First-principles data

r2SCAN+rVV10 predicts that AlEt3 adsorbed on α-cristobalite SiO2(101) with 4.9 single silanols per nm² (molecular adsorption, coverage 0.61 nm⁻²) has a surface distortion energy of 0.20 eV, an adsorbate deformation energy of 0.23 eV, an interaction energy of the deformed adsorbate and surface of -1.77 eV and a change in nonlocal dispersion energy on adsorption of -0.43 eV.